Calculated properties

## SnN2F4 [P-1]
r2SCAN+rVV10 results
n(Sn 5s) per atom summed over filled states: 0.6
Sn 5s-band center vs. VBM (occupied states): -5.85 eV
n(Sn 5p) per atom summed over filled states: 0.7
Sn 5p-band center vs. VBM (occupied states): -3.56 eV
n(N 2p) per atom summed over filled states: 3.0
N 2p-band center vs. VBM (occupied states): -1.63 eV

## SnMgTl2O6 [R3]
r²SCAN results
n(Tl 6s) per atom summed over filled states: 0.8
Tl 6s-band center vs. VBM (occupied states): -5.04 eV
n(Tl 6p) per atom summed over filled states: 0.7
Tl 6p-band center vs. VBM (occupied states): -2.59 eV
n(Sn 5s) per atom summed over filled states: 0.6
Sn 5s-band center vs. VBM (occupied states): -5.89 eV

## ZrThBa2S6 [P2_1/c]
r2SCAN+rVV10 results
n(Ba 5p) per atom summed over filled states: 6.0
Ba 5p-band center vs. VBM (occupied states): -11.73 eV
n(Th 6d) per atom summed over filled states: 2.4
n(Th 5f) per atom summed over filled states: 0.7
Th 5f-band center vs. VBM (occupied states): -1.00 eV
n(Zr 4d) per atom summed over filled states: 2.6

## Zn2Y2GeSi [Pmmn]
r²SCAN results
n(Ge 4p) per atom summed over filled states: 3.7
occupied Ge 4p band center relative to the Fermi level: -2.83 eV
n(Si 3p) per atom summed over filled states: 3.6
occupied Si 3p band center relative to the Fermi level: -2.90 eV

## HfSc2K2S6 [C2/m]
r²SCAN results
n(K 3p) per atom summed over filled states: 6.0
K 3p-band center vs. VBM (occupied states): -13.28 eV
n(Sc 3d) per atom summed over filled states: 1.6
n(Hf 5d) per atom summed over filled states: 2.6
n(S 3p) per atom summed over filled states: 4.9
S 3p-band center vs. VBM (occupied states): -2.01 eV

## MnH6S4O16 [P2_1/c]
r2SCAN+U+rVV10 results
n(O 2p) per atom summed over filled states: 4.9
O 2p-band center vs. VBM (occupied states): -4.31 eV

## Ga2Nb2Ti [P4/mbm]
r²SCAN results
n(Ti 3d) per atom summed over filled states: 2.7
occupied Ti 3d band center relative to the Fermi level: -1.04 eV
n(Nb 4d) per atom summed over filled states: 4.4
occupied Nb 4d band center relative to the Fermi level: -1.70 eV
n(Ga 4s) per atom summed over filled states: 1.0
occupied Ga 4s band center relative to the Fermi level: -6.90 eV

## CuCeBaS3 [Cmcm]
r2SCAN+rVV10 results
n(Ba 5p) per atom summed over filled states: 6.0
Ba 5p-band center vs. VBM (occupied states): -13.90 eV
n(Ce 5d) per atom summed over filled states: 1.9
n(Ce 4f) per atom summed over filled states: 1.3
Ce 4f-band center vs. VBM (occupied states): -0.30 eV
n(Cu 3d) per atom summed over filled states: 9.7

## SrAgAu4 [F-43m]
r²SCAN results
n(Ag 4d) per atom summed over filled states: 9.9
occupied Ag 4d band center relative to the Fermi level: -4.56 eV
n(Au 5d) per atom summed over filled states: 9.8
occupied Au 5d band center relative to the Fermi level: -4.80 eV

## IrTe6Cl3 [R-3c]
r2SCAN+rVV10 results
n(Cl 3p) per atom summed over filled states: 5.5
Cl 3p-band center vs. VBM (occupied states): -2.63 eV

## In3V2Zr4C3 [C2/c]
r²SCAN results
n(In 5p) per atom summed over filled states: 2.2
occupied In 5p band center relative to the Fermi level: -2.84 eV
n(C 2p) per atom summed over filled states: 3.3
occupied C 2p band center relative to the Fermi level: -3.77 eV

## RhNi3Ge4 [Pm]
r²SCAN results
n(Ge 4p) per atom summed over filled states: 2.8
occupied Ge 4p band center relative to the Fermi level: -4.00 eV